We ran PBEsol ΔSCF on r2SCAN+rVV10 geometries on a C atom (in C2H6N; bonded to 3 H and N; one of 2 alike) of reacted ZrCp(NMe2)3 (split into C9H17N2Zr (on O) and C2H6N (on Si)) on surface of dried amorphous SiO₂, with exposed Si atoms under strain and 1.4 free OH per square nanometre (surface coverage 0.69 nm⁻²) (remark: its lab check passed, but had no case like this; one small patch, and a learned potential made the glass; the surface is metastable, as it has a lower form; other products may be lower) and found that its core-level C 1s binding energy (from the vacuum level of the adsorbate-free surface, calibrated to one measured line) is 291.05 eV.